an index that was given by hand gives Na2YScS4 (R-3m) (gap: HSE06, wavelength: 193, period: 100, width: 30, height: 150) (remark: with an index that was given by hand) a wire-grid ER (193 nm) of 62.4 dB, a TM transmittance of the wire grid at 193 nm of 28 %, a film refractive index at 193 nm of 2.22 and a thin-film extinction coefficient (k) at λ = 193 nm of 1.17.
Meep, on r2SCAN with the gap of HSE06 gives tetragonal FeGa2N3 (No. 119) a wire-grid ER (193 nm) of 35.5 dB and a TM transmittance of the wire grid at 193 nm of 28 %.